DFT results

revPBE run on B4Ge (space group R-3m) finished: E_f = 0.32 eV per atom
PET-OMat-S (machine-learned potential) run on La₇Ni₃ (space group P6₃mc) finished: E_f = -0.23 eV per atom